ordered Hf0.5Zr0.5O2 (No. 7), Cr_Hf, polar orthorhombic phase, Hf and Zr in alternate (001) planes, charge -1, spin 3/2, about C1 symmetry, nucleus: Zr with 7 O at 2.04 to 2.27 Å, 3.36 Å from the atom with the most spin | HSE06 (remark: not checked against measurements) | ⁹¹Zr quadrupole coupling constant CQ: -22.1 MHz | EFG asymmetry parameter η: 0.66
monoclinic zirconium dioxide (No. 14), Se_O, charge +3, spin 1/2, on the O site with 3 Zr at a mean 2.09 Å, about C1 symmetry, nucleus: Zr with 6 O at 2.03 to 2.33 Å and 1 Se at 2.98 Å, 2.98 Å from the atom with the most spin | PBEsol on HSE06 geometries (remark: this charge is never the stable one) | ⁹¹Zr quadrupole coupling constant CQ: -52.3 MHz | atomic spin population (Voronoi partitioning): 0.050 electrons